DFT results

Compound  Space group  System  Functional  Result
ZnNbTi2  #123  Nb-site vanadium, site fraction 1/8  DFT-r2SCAN  substitution energy 0.29 eV
GaAl2B3N6  #157  -  DFT-PBEsol  effective mass of electrons 0.71 mₑ